Simulation summary

InGaSe2 in Pmn21 by DFT-PBEsol → theoretical electronic band gap 0.7 eV
Sr3S2Te in P-3m1 by DFT-PBEsol → B_0 46 GPa
Cs2Pb2I2Cl3Br in Amm2 by SG4 → average volume per atom 39 A^3/atom
rocksalt hafnium monocarbide, biaxially strained by +3% in the (111) plane by WC → average volume per atom 13 A^3/atom
Rb2KTcO4 in I-4 by MACE-MPA-0 (machine-learned potential) → B_0 26 GPa
Ru7Ir in Cmm2 by PET-MAD-S 1.6 (machine-learned potential) → min. optical phonon freq. at Γ (imag. as negative) 101.0 cm-1
Ta2RhRu in P4/mmm by PET-OMat-S (machine-learned potential) → B_0 235 GPa
CdCN2 in R-3m by DSH → theoretical electronic band gap 4.4 eV
B5N3As2 in Imm2, at the lattice parameters of B5N3P2 by DFT (LDA) → density of states within about 0.2 eV of the Fermi energy 0.041 states/eV per atom
Mg2Sc6C in Fm-3m by HISS → Voigt-Reuss-Hill Poisson ratio ν_VRH 0.209
V2SSe2Te in P3m1 by rVV10 (remark: without LO-TO splitting) → ω_max(Γ) 327 cm-1
Ta2VMoGa2 in P-4m2 by DFT (LDA) → density of states within about 0.2 eV of the Fermi energy 0.397 states/eV per atom